{"formula": "ZnInPS", "sg": "R3m, No. 160", "xc": "DD-r²SCANH with spin-orbit coupling", "DD-r²SCANH direct–fundamental gap difference E_g,dir − E_g [eV]": 0.00}
{"formula": "InAl4N5", "sg": "I-4m2", "xc": "DD-r²SCANH with spin-orbit coupling", "DD-r²SCANH direct–fundamental gap difference E_g,dir − E_g [eV]": 0.00}
{"formula": "NbFeSb", "sg": "F-43m", "xc": "DD-r²SCANH with spin-orbit coupling", "DD-r²SCANH direct–fundamental gap difference E_g,dir − E_g [eV]": 0.69}
{"formula": "Li₂MgNb₄O₈", "sg": "P2/m, No. 10", "xc": "DD-r²SCANH with spin-orbit coupling", "DD-r²SCANH direct–fundamental gap difference E_g,dir − E_g [eV]": 0.04}
{"formula": "TlCu₂SbS₄", "sg": "Ama2, No. 40", "xc": "DD-r²SCANH with spin-orbit coupling", "DD-r²SCANH direct–fundamental gap difference E_g,dir − E_g [eV]": 0.00}
{"formula": "InPSe₂S₂", "sg": "P1, No. 1", "xc": "DD-r²SCANH with spin-orbit coupling", "DD-r²SCANH direct–fundamental gap difference E_g,dir − E_g [eV]": 0.24}
{"formula": "MgAl3SiP5", "sg": "P21", "xc": "DD-r²SCANH", "DD-r²SCANH direct–fundamental gap difference E_g,dir − E_g [eV]": 0.00}
{"formula": "MgIn3SnP5", "sg": "P21", "xc": "DD-r²SCANH with spin-orbit coupling", "DD-r²SCANH direct–fundamental gap difference E_g,dir − E_g [eV]": 0.00}